diamond cubic Si (space group Fd-3m), S on Si's site next to Zn on Si's site, charge +1, spin 1/2, about Cs symmetry, nucleus: Si with 4 Si at 2.35 to 2.36 Å, 3.81 Å from the atom with the most spin, mean of 2 alike, the lower in isotropic coupling's size of 2 such / DD-PBE0 on HSE06 geometries (remark: probably depends on the cell's size; the isotropic part lacks core polarization) / isotropic ²⁹Si hyperfine coupling a: -3.05 MHz / axial ²⁹Si hyperfine coupling b (A∥ = a + 2b): -2.27 MHz
hydroxylated m-HfO2(-111) surface with 2.3 nm⁻² terminal and 2.3 nm⁻² bridging OH, reaction O-AlEt2* + H2O → O-AlEt(OH)* + C2H6 (co-reactant's ligand exchange; following O-H* + AlEt3 → O-AlEt2* + C2H6; the grafted Al is bonded to one O and one OH of the surface), simulation box cross-sectional area: 1.31 nm2 / RPBE//r2SCAN+rVV10 (remark: r2SCAN+rVV10 missed its lab check on barriers; a higher saddle may lie on the way; the barrier may be largely the molecule's release from another site) / activation barrier (from the adsorbed state): 0.72 eV / transition-state energy (relative to the separated reactants): -0.04 eV / reverse barrier (from the adsorbed products): 2.16 eV
rearranged form of amorphous Si3N4 with F and NH, one impact of a neutral 25 eV Cl atom, incident along the normal, on a line that passes 1.77 Å from H 0.7 Å above the top and 1.30 Å from N at the top, slab at 0 K, depths below the host's highest atom, negative above it / r2SCAN molecular dynamics (remark: one trajectory, not a mean; a learned potential made the glass) / distance from the projectile to its nearest atom (at 46.8 fs): 2.30 Å / distance from the projectile to its nearest atom (at 96.7 fs): 2.09 Å / distance from the projectile to its nearest atom (at 170 fs): 2.24 Å / distance from the projectile to its nearest atom (at 250.4 fs): 2.74 Å / distance from the projectile to its nearest atom (at 331.2 fs): 2.69 Å
a Si dangling bond (backed by two Si and one O) near the interface of HfSiO4 on Si(001), 0.6 Å into the Si from interface 2, the lower (001) face of Si against HfSiO4, total charge 0, reaction: Si-H + HF → Si-F + H2 / HISS (remark: one path at one site in one model; an end point may not be fully relaxed; more than one step, with one saddle converged; the path dips below its start; HSE06 and r2SCAN have different tops; not checked against measurements) / forward barrier: 1.03 eV